Calculations on Tl4CdBr6 in No. 128 with r2SCAN+rVV10 yield a thallium electric field gradient (Vzz) of -3.81 ×10²¹ V/m², an EFG asymmetry parameter η at the Tl site of 0.91, a cadmium electric field gradient (Vzz) of -7.79 ×10²¹ V/m² and an EFG asymmetry parameter η at the Cd site of 0.00. Calculations on MoPt8 in I4/mmm with r2SCAN meta-GGA yield an E_form of -0.19 eV/atom. With r2SCAN meta-GGA, we obtain for Ba2BiGaO6 in Fm-3m an intraband plasma frequency of 0.70 eV, a Fermi velocity vF (rms) of 2.56 ×10⁵ m/s and a ρ0 × λ of 421 ×10⁻¹⁶ Ω m². With r2SCAN meta-GGA, we obtain for the 119Sn Mössbauer spectrum of SnNb6S8 in P-3 a δ(Sn) relative to CaSnO3 or SnO2 of 3.61 mm/s, a Mössbauer quadrupole splitting of tin of 3.66 mm/s, a tin electric field gradient (Vzz) of -44.1 ×10²¹ V/m² and an EFG asymmetry parameter η at the Sn site of 0.00. Calculations on potassium hexachloromolybdate(IV) (K2MoCl6) in No. 12 with HSE06 hybrid DFT yield a max abs(m) in Mo atomic spheres of 1.38 Bohr magnetons. Calculations on IrTa(PO4)3 in No. 1 with r2SCAN meta-GGA yield an elastic shear modulus of 43.4 GPa, a Young's modulus E of 106 GPa, a Poisson's ratio of 0.22, a density of 4.80 g/cm3, a bulk modulus of 64.0 GPa and an A^U of 0.77. With r2SCAN meta-GGA, we obtain for PdPtZn2 in No. 225 a calculated band-gap energy (incl. SOC) of 0.00 eV. With r2SCAN meta-GGA, we obtain for FeIrZn in No. 44 an absorption cross section per unit volume of a small sphere in water from 400 to 700 nm of 13 μm²/μm³ and an absorption cross section per unit volume of a small sphere in water from 700 to 1350 nm of 5.0 μm²/μm³.